Computed values

Within AM05, Ga6N5P in Cm, monoclinic is found to have a theoretical gap between filled and empty levels of 0.000 eV. A neutral vacant Mo site (site 1 of 4) in Mo4S3Se3Te2 in Pm, monoclinic (simulation box of 24 atoms) was studied in DFT (LDA), where its theoretical gap between filled and empty levels equals 0.020 eV. A neutral vacant W site (site 4 of 4) in ordered WS1.5Se0.5 in Pmm2, orthorhombic (simulation box of 24 atoms) was studied in DFT-r2SCAN, where its theoretical gap between filled and empty levels equals 0.000 eV. Within AM05, NaSi2 in P4132, cubic is found to have a theoretical gap between filled and empty levels of 0.057 eV.